Computed values

PET-OMAD-S (machine-learned potential) predicts that LiVF6 [C2/m] (under uniaxial strain of -1.2% in the [001] direction) has an energy relative to the unstrained cell of 0.160 meV/atom and a uniaxial stress, positive in tension of -0.347 GPa.
r²SCAN+D3(BJ) predicts that Pt3S2Se2Te2 [P3m1] (remark: without LO-TO splitting) has a top optical phonon of 295 cm-1.
HSE06 hybrid DFT gives Pb5S2SeTe2 [C2/m] a calculated smallest direct gap of 0.967 eV and a hole mass (harmonic mean over directions) of 0.162 m_e.
HSE06 hybrid DFT gives InAl3As4 [I-42m] a calculated band gap of 2.14 eV.